Calculated properties

Ba7MnW8O32 in P1 by B3LYP → ΔH_f -2.82 eV per atom
Nb₂O₈ZnZr in P2 by r2SCAN+rVV10 → ΔH_f -2.96 eV per atom
Ga₁₅NbO₃₂Sn₈ in P1 by r²SCAN → ΔH_f -1.80 eV per atom
body-centered cubic vanadium, ISPIN = 1 by r²SCAN → ΔH_f 0.00 eV per atom
BaCa₇O₃₂Zr₁₂ in Cm by r²SCAN → ΔH_f -3.56 eV per atom
Nb₂CH₂ in P-3m1 by GGA-PBEsol → ΔH_f -0.52 eV per atom
Fe2Ir3 in R-3m by r²SCAN → ΔH_f -0.08 eV per atom
potassium orthonitrate in Pnma by HSE → ΔH_f -1.04 eV per atom